Computed values

## Mg3In2Se6 (R3)
r2SCAN+rVV10 results
magnetic moment: 0.00 μ_B/atom

## Hg2SnSiAs4 (I-4)
r2SCAN meta-GGA results
magnetic moment: 0.00 μ_B/atom